DFT results

formula, space group, theory, remark, result
Pd4Ag5, C2/m, SCAN, -, DOS within ~0.2 eV of EF 0.314 states/eV per atom
Nb2Pt, P4/nmm, PBEsol, -, DOS within ~0.2 eV of EF 0.823 states/eV per atom; isotropic shear modulus μ (Hill approximation) 63.83 GPa; Young's modulus E in the Hill approximation 174.3 GPa; c11 283.1 GPa; c12 194.7 GPa; c13 160.3 GPa
CoNi4Au3, Cmmm, HISS, doubtful: the cell isn't fully relaxed, DOS within ~0.2 eV of EF 0.279 states/eV per atom; spin polarization around the Fermi energy -4.65 %; maximum site-projected spin moment 1.980 μB
Pb4Ge3Sn, Cmm2, optB86b-vdW, -, DOS within ~0.2 eV of EF 0.268 states/eV per atom